Formula	Space group	System	Method	Remark	Result
bixbyite In$_{2}$O$_{3}$	Ia-3, #206	vanadium substitutional on indium, lowest-energy configuration for each charge state	r2SCAN	the supercell may bias an open shell's anisotropy; not checked against measurements	biaxial strain coefficient of the defect formation energy ((001) plane, tensile positive), lowest value over all orientations, charge state +1, Fermi energy at the valence-band edge 73 meV/%; (dE_f/dε_∥)_max over orientations, (001) biaxial strain, tension positive, q = +1, E$_{F}$ = E$_{VBM}$ 99 meV/%; lowest slope of formation energy vs. tensile strain among defect orientations, uniaxial stress along [110], charge +1, Fermi level at the valence band maximum 13 meV/%; max ∂E$_{form}$/∂ε for [110] uniaxial stress, tension positive, maximum taken over orientations, charge state q = +1, ε$_{F}$ = VBM 36 meV/%
Ni$_{2}$Si	Pnma, #62	aluminum substitutional on nickel, Ni (4c), 1NN: Si, 2.32 Å	PBEsol + defect scattering theory	not checked against measurements	orientationally averaged specific residual resistivity (dilute limit) 14.5 μΩ cm per at.%
reactant-side complex (gas-phase oxidative addition, RhCl(PF3)2 + NH3 → RhH(NH2)Cl(PF3)2)	-	2S+1 = 1	ωB97X-D3(BJ)	-	length of the N–H bond that is cleaved in the reaction 1.02 Å; MBO of the N–H bond that breaks in the reaction 0.95; d(Rh–N) for the bond formed by the reaction 2.15 Å; Rh-N Mayer bond order (bond formed by the reaction) 0.45; d(Rh–H) for the bond formed by the reaction 2.57 Å; Rh-H Mayer bond order (bond formed by the reaction) 0.00
Ag	Fm-3m, #225	freestanding 3.08 nm thick membrane with (100) surface orientation, made, 15 monolayers, 300 K, transport along [011]	r2SCAN	not checked against measurements	ballistic conductance per width G/W at -0.2 eV relative to the Fermi level 34.3 G₀/nm; ballistic conductance per width G/W at -0.1 eV relative to the Fermi level 34.8 G₀/nm; ballistic conductance per width G/W at +0.1 eV relative to the Fermi level 34.6 G₀/nm; ballistic conductance per width G/W at +0.2 eV relative to the Fermi level 34.9 G₀/nm
Σ3 (112)[1-10] symmetric tilt grain boundary (coherent twin) in bcc V	-	-	r2SCAN + Landauer transport	this method missed its lab check; may be that of a magnetically ordered state, which other functionals don't give; may not be converged; its magnetic state is unsure	resistance-area product 1.95 fΩ m²; mean electron reflection probability 80.5 %; ballistic Landauer conductance per unit area 0.4129 ×10¹⁵ S/m²
non-crystalline InGaZnO$_{4}$ formed by cooling at 270 kelvin per picosecond	-	O atom (bonded to 3 Ga at 1.89 to 2.03 Å), quenched, defect-free, sample ID 1	r2SCAN	such values missed their lab check; a learned potential made the glass	¹⁷O NMR quadrupolar coupling parameter C_Q -4.26 MHz; η (EFG) 0.75
Cu$_{2}$O	Pn-3m, #224	cobalt substitutional on copper, using elemental reference phases for the atomic chemical potentials	HSE06	a hybrid suits this metal reservoir poorly; not checked against measurements	defect formation energy at mid-gap -0.29 eV; preferred defect charge q with the electron chemical potential at mid-gap 0.00 e; formation energy (charge +1, Fermi level at VBM) -0.93 eV; formation energy (charge 0, Fermi level at VBM) -0.29 eV
gas-phase reaction InH2Br → InHBr + H	-	-	r2SCAN-D4//PBE0-D3(BJ)	not checked against measurements	bond dissociation enthalpy, ΔH_298 274.9 kJ/mol
hydroxylated α-Al$_{2}$O$_{3}$(0001) surface with 15.3 bridging OH groups per nm²	-	C atom (bonded to 3 H and Al) of intact adsorbed AlMe, θ = 0.73 nm⁻²	r2SCAN ΔSCF on r2SCAN+rVV10 geometries	not checked against measurements; at best metastable, as a reacted form is lower; a bond of the surface opens	core-level C 1s binding-energy shift (relative to C bonded to 3 H and Al in gaseous AlMe) -2.68 eV; initial-state part of the C 1s shift (relative to C bonded to 3 H and Al in gaseous AlMe) -1.54 eV; final-state (screening) part of the C 1s shift (relative to C bonded to 3 H and Al in gaseous AlMe) -1.14 eV
the aqueous cleavage of the Si-Si bond of SiH(SiH3)F-SiH3 (a cluster model of silicon) by water	-	3 further explicit waters, in pure water, associative path	ωB97M-V/C-PCM//B3LYP-D4	this method missed its lab check	Gibbs free energy barrier at 25 °C (largest rise from the reactants or any preceding minimum) 102.5 kJ/mol; log10 of the per-bond transition state theory rate in s⁻¹ at 25 °C in pure H2O -5.2
amorphous TiO$_{2}$ with 4.1×10¹⁴ OH/cm²	-	HfCl4 adsorbed on a full inhibitor layer of butylphosphonic acid (bound by BuPO3H2 + OH* → PC4H10O3* + H2O; 3.4 per nm²), less one molecule per cell,, supercell area of 1.46 nm²	transition-state theory on rev-vdW-DF2//r2SCAN+rVV10	not checked against measurements; a better pose may have been missed; one patch of a glass that a learned potential made; the reference layer relaxed to a lower form; with estimated vibrations	Arrhenius activation energy E$_{a}$,des for desorption of the intact molecule, T = 250 °C 1.16 eV; log10 k$_{des}$ (k$_{des}$ in s⁻¹) for desorption of the intact molecule at 150 °C 3.3; log10 k$_{des}$ (k$_{des}$ in s⁻¹) for desorption of the intact molecule at 250 °C 6.0; log10 k$_{des}$ (k$_{des}$ in s⁻¹) for desorption of the intact molecule at 350 °C 7.8
elementary step SiBr$_{3}$I* + * → SiBr$_{3}$* + I* on NbSi$_{2}$(10-12) with Si termination	-	-	rev-vdW-DF2	not checked against measurements	reaction energy at infinite separation of the adsorbed species -1.57 eV
the reaction cyclo[CH2CH2CH2CH2CH]* → cyclo[CH2CH2CH2CHCH]* + H* on Si-terminated TiSi(210) (axes b < c < a)	-	-	harmonic transition-state theory on RPBE//rev-vdW-DF2	-	log10 of the rate constant of the forward reaction in s⁻¹ at 200 °C 7.3; log10 of the rate constant of the forward reaction in s⁻¹ at 300 °C 8.3; log10 of the rate constant of the forward reaction in s⁻¹ at 400 °C 9.0; log10 of the reverse rate coefficient in s⁻¹ per surface site at 300 °C, for unit coverages of the reacting species 8.6
alpha-GaN	-	manganese–vacancy complex (Mn$_{Ga}$–v$_{Ga}$), spin state with total moment 3 μB for defect charge -2 and 4 μB for defect charge -3	HISS + one-dimensional multiphonon theory with HSE06 coupling	a lower electronic state was found; from an extrapolated curve; other routes probably dominate; such values missed their lab check badly, and real capture can be far faster	hole capture cross-section σ$_{p}$ at room temperature via direct multiphonon emission, defect charge q = -3 before capture 2e-22 cm²
gaseous As(NH2)	-	name: amidoarsenic	ωB97X-D3(BJ)	a ground state's spin is unsure	zero-point energy 0.669 eV
Si(100)-(2×1) with one OH and one H on each dimer, all OH on the same side of the dimer row, after replacing 1.7 OH per nm² by Cl	-	cell area 1.18 nm²	r2SCAN+rVV10	this method missed its lab check on level shifts	valence band edge of the top half of the slab, referenced to the vacuum level -5.53 eV; local LUMO energy in the slab's upper half (vacuum level as zero) -4.17 eV
α-quartz SiO$_{2}$	P3$_{2}$21, #154	carbon–potassium complex (C$_{Si}$–K$_{i}$), charge +1, C1 symmetry, local vibrational mode: the 2nd highest of 4, in a phonon gap	RPBE at r2SCAN's lattice	its lab check passed, but had no case like this; may depend on the cell's size and k-points	vibrational frequency in the harmonic approximation 928 1/cm
Ti2CN	I41/amd	W migration by the vacancy mechanism, an ordered alloy, on Ti's site, paired with a vacancy of Ti	r2SCAN	this method missed its lab check; diffusion in real samples may be far faster	activation energy of diffusion with equilibrium vacancies, referenced to bulk Ti 10.04 eV
BN	F-43m	Co on B's site	r2SCAN with HSE06 band edges	this method missed its lab check on levels	zero-phonon transition energy for electron capture by the q = 0 defect 3.12 eV; reorganisation energy λ for electron capture by a centre of charge 0 0.45 eV; mean phonon energy E$_{ph}$ for capture of an electron by the 0 charge state 133 meV; lower bound on the Huang–Rhys factor S for electron capture in charge state 0 3.4; classical barrier for electron capture by multiphonon emission at a center of charge 0 3.98 eV; emission bandwidth at room temperature for electron capture by a center of charge 0 0.58 eV
the gas-phase dissociative ionization e⁻ + FeI(CO) → Fe(CO)⁺ + I + 2 e⁻	-	-	B2GP-PLYP-D3(BJ)//ωB97X-D3(BJ)	not checked against measurements	thermochemical threshold E$_{th}$(0 K) 10.38 eV
amorphous mixed oxide of indium, gallium and zinc in the atomic proportions 1:2:1	-	O atom (bonded to 1 In, 1 Ga and 1 Zn; 2.95 Å from the defect) at an O vacancy holding one H (charge +1; as H on metal; the missing O was bonded to 1 In, 2 Ga and 1 Zn; nearest metals Ga at 1.8 Å, Ga at 2.1 Å, In at 2.2 Å, Zn at 2.4 Å and Zn at 3.6 Å)	HSE06 on r2SCAN geometries	such values missed their lab check; a learned potential made the glass	¹⁷O NMR quadrupolar coupling parameter C_Q 4.62 MHz
a single Rh adatom at an A step (with a square microfacet), with Zn in every second site of its edge, of Rh(111)	-	-	RPBE	the added element's arrangement is assumed	adatom energy at the step bottom relative to the terrace -1.010 eV
tetragonal (P42/nmc) Hf$_{0.5}$Zr$_{0.5}$O$_{2}$ co-doped with 3.12 at.% Mg and 3.12 at.% W (cation basis)	-	cell and ions relaxed to zero stress, single Hf$_{15}$Zr$_{15}$MgWO$_{64}$ SQS cell	LDA	the same calculation in r2SCAN+rVV10 missed its lab check; the cell is held, and may deform if free; linear only in small fields; functionals disagree widely	mean static dielectric constant at fixed strain 49.7; smallest principal component of the clamped static dielectric tensor 20.1; intermediate principal clamped static permittivity ε^S 60.6; largest principal low-frequency dielectric constant, clamped (fixed strain) 68.3
ruthenium interstitial in amorphous Hf$_{41}$Si$_{11}$N$_{48}$	-	largest-void insertion with ionic relaxation, mean of the per-site values	RPBE on r2SCAN geometries	the same calculation in r2SCAN missed its lab check; a learned potential made the glass; single hops understate the barrier to diffusion	lowest barrier for a single hop 1.56 eV; solution energy at the easiest hop's saddle against bulk Ru 1.59 eV